Calculated properties

transition-state theory on r2SCAN+rVV10 run on NH₂/NH-terminated β-Si₃N₄(0001) (6.0 and 6.0 nm⁻², respectively), reaction N-H* + N-Ta(NH2)4* → (N)2Ta(NH2)3* + NH3 (condensation; following N-H* + TaCl5 → N-TaCl4* + HCl and then N-TaCl4* + NH3 → N-TaCl3(NH2)* + HCl and then N-TaCl3(NH2)* + NH3 → N-TaCl2(NH2)2* + HCl and then N-TaCl2(NH2)2* + NH3 → N-TaCl(NH2)3* + HCl and then N-TaCl(NH2)3* + NH3 → N-Ta(NH2)4* + HCl; the grafted Ta is bonded to one NH of the surface), 1.50 nm² cell (remark: not checked against measurements; may be largely strain) finished: log10 of the rate constant of crossing the barrier in s⁻¹ (100 °C) = -2.9, log10 of the rate constant of crossing the barrier in s⁻¹ (200 °C) = 0.0, log10 of the rate constant of crossing the barrier in s⁻¹ (300 °C) = 1.9, log10 of the rate constant of crossing the barrier in s⁻¹ (400 °C) = 3.2
G0W0@ωB97X-D3(BJ)//ωB97X-D3(BJ) run on gaseous NiH(dmamp), name: (1-dimethylamino-2-methyl-2-propoxo)hydridonickel (remark: not checked against measurements) finished: binding energy of occupied level 19 (counted from the highest, with levels of like energy grouped) = 12.9 eV, binding energy of occupied level 20 (counted from the highest, with levels of like energy grouped) = 12.9 eV, binding energy of occupied level 21 (counted from the highest, with levels of like energy grouped) = 13.0 eV, binding energy of occupied level 22 (counted from the highest, with levels of like energy grouped) = 13.4 eV, binding energy of occupied level 23 (counted from the highest, with levels of like energy grouped) = 13.4 eV, binding energy of occupied level 24 (counted from the highest, with levels of like energy grouped) = 13.8 eV
harmonic transition-state theory on optB88-vdW//rev-vdW-DF2 run on Si₃H₈* → SiH₃SiHSiH₃* + H* on Si-terminated TaSi₂(10-12) with 11.8 Si/nm² preadsorbed, 1.53 nm² cell (remark: the same calculation in rev-vdW-DF2 missed its lab check on clean surfaces' barriers) finished: log10 of the forward rate constant in s⁻¹ (200 °C) = 6.3, log10 of the forward rate constant in s⁻¹ (300 °C) = 7.2, log10 of the forward rate constant in s⁻¹ (400 °C) = 7.9, log10 of the backward rate constant in s⁻¹ (300 °C, per site at unit coverages) = -2.5, log10 of the reaction probability per collision from the gas (300 °C) = -3.0
RPBE on r2SCAN geometries run on Au_Ta substitutional defect in amorphous Ta₃₉Al₁₄N₄₇, mean over sites (remark: not checked against measurements; a learned potential made the glass) finished: substitution energy (against bulk Au and bulk Ta) = 2.29 eV
DD-RSH-CAM run on clausthalite (PbSe), selenium-site sulfur (SSe) (remark: this method missed its lab check) finished: only stable charge = 0.00 e
r2SCAN on HSE06 geometries run on β-Ga₂O₃ in C2/m, defect pair of oxygen-site nitrogen and a gallium interstitial (N_O–Gaᵢ), charge +1, spin 1/2, on the O site with 3 Ga at a mean 1.87 Å, about Cs symmetry, nucleus: O with 3 Ga at 1.81 to 1.94 Å, 4.41 Å from the atom with the most spin, mean of 4 alike (remark: this charge is never the stable one; in a test radical the isotropic part was over 25% off the all-electron value) finished: isotropic ¹⁷O hyperfine coupling a = -6.29 MHz, axial ¹⁷O hyperfine coupling b (A∥ = a + 2b) = -0.39 MHz
r2SCAN ΔSCF on HSE06 geometries run on Si₄O₅N₂ layer on the (001) surface of silicon, N atom (bonded to 1 B at 1.51 Å and 2 Si at 1.74 to 1.77 Å; bonded to the added B; 2.8 Å into the amorphous Si4O5N2 from the interface) at a Si dangling bond (backed by two N and one O) with B in place of the Si (charge 0; 4.0 Å into the amorphous Si4O5N2 from the interface) in a stack (remark: atoms' shifts narrowly missed their lab check; one small model of the interface) finished: core-level N 1s binding-energy shift (relative to the mean line inside the amorphous Si4O5N2 without the defect) = 0.09 eV
PW6B95-D3(BJ)//ωB97X-D3(BJ) run on gas-phase ligand exchange WH2Cp2 + SiH2I2 → WHCp2I + SiH3I (remark: not checked against measurements) finished: reaction enthalpy at 298 K = -14.5 kJ/mol
DD-PBE0 on HSE06 geometries run on hafnon (HfSiO₄), defect pair of a silicon antisite on the hafnium site and a hydrogen interstitial (Si_Hf–Hᵢ), charge 0, spin 1/2, about C1 symmetry (remark: this charge is never the stable one) finished: net spin on all the H atoms = 0.10 electrons, net spin on all the Hf atoms = 0.00 electrons, net spin on all the O atoms = 0.32 electrons, net spin on all the Si atoms = 0.57 electrons
r2SCAN+rVV10 run on p(2×2) buckled-dimer reconstruction of clean Ge(100), band of the symmetric Si-C stretch of CH3 bonded to Si (one mode per cell) at the reacting site after the step SiMe3(NMe2) → SiMe3* + NMe2*, 1.3 nm² cell (remark: the product may have lower forms) finished: harmonic wavenumber = 620 cm-1, harmonic wavenumber with D in place of H = 556 cm-1
DFT-HSE06 run on monoclinic HfO2 in P21/c, interstitial Rh, charge 0, spin 1/2, about C1 symmetry, nucleus: O with 3 Hf at 2.09 to 2.23 Å and 1 Rh at 2.11 Å, 2.11 Å from the atom with the most spin (remark: this charge is never the stable one) finished: isotropic ¹⁷O hyperfine coupling a = -24.6 MHz, axial ¹⁷O hyperfine coupling b (A∥ = a + 2b) = -9.82 MHz, quadrupole coupling eQVzz/h of ¹⁷O = -2.75 MHz, field-gradient asymmetry η = 0.54, net spin on the atom (in its Voronoi cell) = 0.055 electrons, net s spin on the atom (in its PAW sphere) = 0.003 electrons
r2SCAN+rVV10//rev-vdW-DF2 run on surface step Al(CH₃)BrCl* → AlBrCl* + CH₃* on Al-terminated ZrAl₃(110) with the D0₂₃ structure (remark: this method puts whole depositions too far uphill) finished: reaction energy (each species adsorbed separately) = 0.37 eV
DD-r2SCAN run on Al1 N1, aluminum-site rhenium (ReAl), net spin 0 μB at charge +4 and 1 μB at charge +3 (remark: an unsure charge correction; such values missed their lab check) finished: relaxation energy (charge +4, from the geometry of charge +3) = 0.78 eV, Huang Rhys factor (charge +4, from the geometry of charge +3) = 12, effective phonon energy (charge +4, along the +4/+3 configuration coordinate) = 59 meV, relaxation energy (charge +3, from the geometry of charge +4) = 0.81 eV, Huang Rhys factor (charge +3, from the geometry of charge +4) = 12, effective phonon energy (charge +3, along the +4/+3 configuration coordinate) = 60 meV
DFT-r2SCAN run on Ni3 Si1 in Pm-3m, iodine hopping between interstitial positions, at rest I takes a site of Si and pushes that atom out, at the highest saddle for diffusion in three dimensions, I next to 8 Ni and 2 Si, host Ni displaced off the lattice sites finished: Bader charge of I = -0.21 e, Bader volume of I = 17.2 Å³
rev-vdW-DF2//r2SCAN+rVV10 run on adsorbed XeF₂ on clean MgO(100), coverage 0.71 per nm², reacted: split into Xe (unbound) and 2 × F (on Mg), 2 Xe-F bonds opened (remark: not checked against measurements; other products may be lower) finished: reactive adsorption energy from the gas (negative if exothermic) = -0.90 eV
HSE06 on r2SCAN geometries run on amorphous Ga-Zn oxide (Ga:Zn = 2:1), O atom (bonded to 3 Ga; 3.23 Å from the defect) at an O vacancy (charge +2; the missing O was bonded to 3 Ga; nearest metals Ga at 1.7 Å, Ga at 1.9 Å, Ga at 2.5 Å, Ga at 3.3 Å and Zn at 3.3 Å) (remark: such values missed their lab check; a learned potential made the glass; includes a lasting rearrangement of the glass) finished: quadrupole coupling C_Q of ¹⁷O = 5.32 MHz
PBEsol ΔSCF on HSE06 geometries run on HfO₂ on (0001)-oriented GaN, Ga atom (bonded to 3 N at 1.99 to 2.00 Å; 0.0 Å from the defect's centre; 0.7 Å into the GaN from the interface at the Ga face (0001) of GaN) at a Ga dangling bond (backed by three N) (charge 0; spin moment 1 μB; 0.7 Å into the GaN from the interface at the Ga face (0001) of GaN) in a stack (remark: atoms' shifts narrowly missed their lab check; one small model of the interface) finished: initial-state part of the Ga 2p shift (relative to the mean line inside the GaN without the defect) = -0.07 eV, final-state (screening) part of the Ga 2p shift (relative to the mean line inside the GaN without the defect) = -0.13 eV
CCSD(T)//ωB97X-D3(BJ) run on dissociation of TeCl(NiPr₂) into Te(NiPr₂) and Cl in the gas phase (remark: not checked against measurements) finished: bond dissociation energy at 0 K = 2.72 eV
rev-vdW-DF2 run on the reaction SiHCl3* → SiHCl2* + Cl* on Si-terminated PtSi(011) (axes b < a < c) precovered with 17.7 Pt per nm², 1.58 nm² cell (remark: not checked against measurements; an adsorbed state may be short-lived; it may split as it lands) finished: reaction energy (each species adsorbed separately) = -0.85 eV
r2SCAN+rVV10 run on Hf₀.₂₅Zr₀.₇₅O₂:Y (Pca2₁, 6.25% cation-site substitution, 1.56% of O sites vacant for charge balance), stress-free, one quasi-random Zr23Hf7Y2O63 cell finished: lattice constant a = 5.272 Å, lattice constant b = 5.066 Å, lattice constant c = 5.101 Å
HSE06 on r2SCAN geometries run on amorphous ternary oxide containing indium and gallium in a mole ratio of 2 to 1, H atom (neighbours In at 1.89 Å (which has 5 O), In at 2.12 Å (5 O), In at 2.44 Å (5 O); nearest O at 2.75 and 2.76 Å) at an O vacancy holding one H (charge +1; as H on metal; the missing O was bonded to 4 In; nearest metals In at 2.0 Å, In at 2.2 Å, In at 2.3 Å, In at 2.6 Å and In at 3.6 Å) (remark: such values missed their lab check, which had only other elements; a learned potential made the glass) finished: quadrupole coupling C_Q of ²H = 0.045 MHz, field-gradient asymmetry η = 0.37
harmonic transition-state theory on optB88-vdW//rev-vdW-DF2 run on the reaction Ni(EtCp)2* → Ni(cyclo[C(CHCH3)CHCHCHCH])(EtCp)* + H* on Ni/Si-terminated NiSi(111) precovered with 3.9 I per nm², 1.54 nm² cell (remark: the same calculation in rev-vdW-DF2 missed its lab check on clean surfaces' barriers; the layer rearranges into a higher form than its reference, and a lower one may exist; may be too fast, as any rise to the separated fragments isn't counted) finished: log10 of the forward rate constant in s⁻¹ (200 °C) = 4.4, log10 of the forward rate constant in s⁻¹ (300 °C) = 5.9, log10 of the forward rate constant in s⁻¹ (400 °C) = 7.0
r2SCAN+rVV10 run on InP(110) (bare), band of the rock of CH3 bonded to Si (the 2nd highest in wavenumber of 4 such; 2 modes per cell) at the reacting site after the step SiMe3(NMe2) → SiMe3* + NMe2*, 1.5 nm² cell (remark: the product may have lower forms) finished: harmonic wavenumber (intensity-weighted mean) = 842 cm-1, harmonic wavenumber with D in place of H = 703 cm-1
ωB97M-V without VV10//ωB97X-D3(BJ) run on gaseous MnCp(CO)2(N2), name: dicarbonyl(cyclopentadienyl)(dinitrogen)manganese (remark: not checked against measurements) finished: mean static electronic polarizability = 18.2 Å³
PBEsol ΔSCF on r2SCAN+rVV10 geometries run on (0001) face of wurtzite-structure ZnO after hydroxylation, carrying 5.6 OH bridges per nm², Zn atom (in C2H5OZn; bonded to O, and to 2 O of the surface) of the adsorbed product of the step O-ZnEt* + H2O2 → O-Zn(OEt)* + H2O (earlier: ZnEt2 binds at O-H and loses Et as C2H6), coverage 0.92 per nm² (remark: its lab check passed, but had no case like this; the slab has an unscreened polarization field; the slab's own field lowers the top's lines by roughly 0.2 eV against the substrate's; the product may have lower forms) finished: core-level Zn 2p3/2 binding-energy shift (relative to the substrate's own line) = 0.37 eV
DFT-r2SCAN run on O interstitial in amorphous InGaZnO₄, at a site where it rests at charge 0 as a peroxide ion, with O bonded to Ga at 1.98 Å, Zn at 2.23 Å, In at 2.25 Å, and O bonded to Ga at 1.97 Å, Zn at 2.43 Å, Fermi level at the conduction band minimum, against ½O2 (remark: a learned potential made the glass; not checked against measurements, and a related check on crystals missed; a single hole may be bound too weakly; one site in one model) finished: formation energy (charge -1) = -0.33 eV
HSE06 on r2SCAN+rVV10 geometries run on isolated slab with 8 metal-atom layers built from bulk ferroelectric Pca21 Hf₀.₅Zr₀.₅O₂ in the (011) orientation, polar axis c, Hf and Zr in alternate planes, with 1 × (O added as a peroxide) on each face per 37 Å² cell, faces named by its polarization as cut (remark: not checked against measurements; the film left that phase as it relaxed, and what it became depends on the search) finished: excess energy per surface area (mean of both faces, relative to the crystal and free O2 at 0 K) = 1.338 J/m², energy relative to the bulk monoclinic (P21/c) phase and free O2 at 0 K = 457.8 meV per cation, vacuum level at the polarization's positive face minus that at its negative face = 0.01 eV
r2SCAN on PBEsol geometries run on Ta in Im-3m, Ga_Ta at the 71° mixed 1/2⟨111⟩ dislocation, Burgers vector 1/2⟨111⟩, line along ⟨111⟩, glide plane (110), one defect per 8.5 Å of line (remark: this method missed its lab check) finished: binding energy to the dislocation (positive if they attract) = 0.75 eV
PBEsol on rescaled r2SCAN geometries run on Si2 W1 in I4/mmm, C bound to the W vacancy, C next to 5 Si, including the vacancy's formation, C taken from CH4 with release of H2, removed W referred to the pure element (remark: not checked against measurements; vacancy energies converge slowly with the cell's size in this crystal) finished: solution energy (without zero-point energy) = 7.21 eV, solution energy (with zero-point energy from r2SCAN) = 6.67 eV
DD-r2SCAN run on cassiterite (SnO₂), tin-site copper (CuSn), net spin 4 μB at charge +1 and 3 μB at charge 0, in a metastable form at charge 0 (remark: the spin is unsure; such values missed their lab check) finished: emission width at 0 K (electron capture at charge +1) = 0.49 eV
B2GP-PLYP-D3(BJ)//ωB97X-D3(BJ) run on the gas-phase dissociative ionization e⁻ + TeCl(NHtBu) → Te(NHtBu) + Cl⁺ + 2 e⁻ (remark: not checked against measurements) finished: thermochemical threshold energy at 0 K = 15.59 eV
r2SCAN+rVV10 run on Cp2Ru on a clean Ni(100) surface, coverage 1.04 per nm², intact (remark: partly dissociated, with a bond stretched by over 18%) finished: shortest bond from adsorbate Ru to surface Ni = 2.50 Å, shortest bond from adsorbate C to surface Ni = 1.97 Å, largest change in Ru-C bond length on adsorption = 2.593 Å, largest change in C-C bond length on adsorption = 0.044 Å, largest change in C-H bond length on adsorption = 0.043 Å